According to MACE-MPA-0 (machine-learned potential), Sn₂Ge₃CSi₄ (space group Cm) has a transverse speed of sound in a polycrystal of 2.518 km/s and an elastic Debye temperature of 302.7 K.
According to PBE, the (100) surface of NbW₂Mo₂ (space group C2/m) (6.5-Å-thick slab) has a density of states within about 0.2 eV of the Fermi level of 0.999 states/eV per atom.
At the PBE+D3(BJ) level, a Zn-for-Ga substitution (next to 1 Ga and 3 S) in GaAlSeS (space group P3m1) (1 in every 8 substituted) (remark: doubtful: the moment doesn't fit the electron count, so bands are partly filled on this k-mesh) shows a net spin moment of the cell of 0.555 μB and a largest spin moment on one atom of 0.028 μB.
At the PBE level, a (112̄0) slab of MgAl (≈9-Å-thick layer, film plane {110} in the underlying cubic frame, outermost Mg exchanged for In) (remark: doubtful) shows a density of states within about 0.2 eV of the Fermi level of 0.353 states/eV per atom.
According to PBE, the (100) surface of MgHg₂ (space group I4/mmm) (9.8-Å-thick slab) has a work function of 3.95 eV.
According to PBE0, a neutral P-on-In antisite defect in NaSrIn₃P₄ (space group P4̄3m) (calculated in a cell of 36 atoms) has a theoretical widest gap near the Fermi level of 0.834 eV and a theoretical gap between filled and empty levels of 0.834 eV.
According to r2SCAN, a neutral vacant Ba site in BaPbNb₂O₆ (space group P4/mmm) (calculated in a cell of 40 atoms) has a density of states within about 0.4 eV of the Fermi level of 0.251 states/eV per atom.
At the HSE06@PBE level, a 2D form of 2H-SnS₂ (4-layer slab) shows a theoretical smallest direct gap of 2.496 eV. Experiment gives bulk SnS2 (CdI2 type (C6), P-3m1) a smallest direct gap of 2.88 eV (direct transition, optical absorption).
At the PBEsol level, a sheet of FeCrO4 shows a magnetic moment of 0.67 μB/atom.
At the r2SCAN level, Hf substituting for Ta (next to 2 As and 4 P) in Ta2AsP (space group Imm2) (25% Hf) (remark: doubtful) shows a density of states within about 0.4 eV of the Fermi level of 0.378 states/eV per atom.
At the PET-MAD-S 1.6 (machine-learned potential) level, TiCuAl₂ (space group P4/mmm) shows a bulk modulus of 118 GPa.
According to PBEsol, the (0001) surface of Y₂O₃ (space group R3̄c) (10.1-Å-thick slab) (remark: doubtful: it includes the strain energy of another functional's geometry) has a surface energy of 1.55 J/m2. As measured, Y2O3 (cubic, Ia-3) has a mean surface energy of 1.66 J/m² (surface enthalpy).
According to rev-vdW-DF2, a Si-for-N substitution (next to 4 In, 1 Sc and 1 Y) in YScInN₃ (space group I4mm) (1 in every 15 substituted) has a net spin moment of the cell of 0.994 μB and a largest spin moment on one atom of 0.194 μB.
According to HSE06, GeSi₂N₄ (space group P2₁/m) has a theoretical smallest direct gap of 5.067 eV.
According to PBEsol, CoPdNi (space group P3m1) has a density of states within about 0.2 eV of the Fermi level of 1.196 states/eV per atom, a mean Fermi velocity of 3.081 10⁵ m/s, a spin polarisation near the Fermi level of -71.08 %, a shear modulus (Hill average) of 96.67 GPa, a Young's modulus (Hill average) of 252.5 GPa and an elastic constant C11 of 371.1 GPa.
At the r2SCAN level, NiPt15 (space group Im-3m) shows a lattice constant a of 7.843 Å.
According to PBEsol, SrZn₂AsSb (space group P3m1) has a lattice constant a of 4.335 Å, a lattice constant c of 7.418 Å, a density of 5.708 g/cm³, a mean distance to the nearest neighbour of 2.706 Å and a shortest distance between two atoms of 2.584 Å.
At the HSE06@PBE level, a (110) slab of ZnSnSb₂ (thickness of about 9 Å, with substitution of the outermost Sb by P) shows an electron affinity of 4.40 eV.
According to PET-OMat-S+D3(BJ) (machine-learned potential), a neutral Se-on-S antisite defect (site 1 of 3) in ordered GaSe₀.₂₅S₀.₇₅ (space group P3m1) (32-atom host supercell, chemical potentials taken from the elemental phases) has a formation energy of 0.35 eV.
At the PBEsol level, BAl4As3Sb2 (space group Cm) shows a volume of 23.6 Å³/atom.
At the revPBE level, a neutral vacant Mg site (site 2 of 4) in MgS (space group P6₃mc) (calculated in a cell of 48 atoms) shows a net spin moment of the cell of 1.996 μB and a largest spin moment on one atom of 0.297 μB.
At the PBEsol level, the (010) surface of Y₂AlSnSi₂ (space group C2/m) (4.2-Å-thick slab) shows a work function of 3.35 eV.
At the PBEsol level, a 2D form of Hf₃SnSe₈ (space group P3̄m1) (1-layer slab) (remark: doubtful: it includes the strain energy of another functional's geometry) shows a formation energy of -1.03 eV/atom.
At the LDA level, a 2D form of HfZrPtS₆ shows an electron affinity of 5.12 eV.
At the PBE level, the (100) surface of VNbO₄ (space group P4̄2₁m) (9.4-Å-thick slab) shows a density of states within about 0.2 eV of the Fermi level of 0.405 states/eV per atom, a spin polarisation near the Fermi level of 99.84 % and a largest spin moment on one atom of 1.862 μB.
According to r2SCAN, a Pt-for-Cu substitution in CuAu₇ (space group Fm3̄m) (1 in every 4 substituted) has a density of states within about 0.4 eV of the Fermi level of 0.279 states/eV per atom.
At the PBEsol level, the (11-20) surface of ZnSiCS (space group R3m) (9.9 Å film) shows an ionization potential of 5.02 eV.
At the LDA level, the (100) surface of Bi₂Se₃ (space group Pnma) (17.5-Å-thick slab) shows a theoretical band gap of 0.84 eV. Measurements on bulk Bi2Se3 (tetradymite, R-3m) find a band gap of 0.27 eV (298 K).
According to PET-OMAD-S (machine-learned potential), the (100) surface of TiMoC (space group I4̄m2) (8.5-Å-thick slab) has a surface energy of 2.22 J/m2.
According to PBEsol, Cd substituting for Al (site 2 of 3) in InAl3O6 (space group R3) (1 in 12) has a net spin moment of the cell of 1 μB and a largest spin moment on one atom of 0.090 μB.
According to WC, a (110) slab of GaN (thickness of about 8 Å, with substitution of the outermost Ga by B) has an ionization potential of 5.97 eV.
At the PBEsol level, the (110) surface of B2 GdCd (21.0-Å-thick slab) shows a largest spin moment on one atom of 7.177 μB.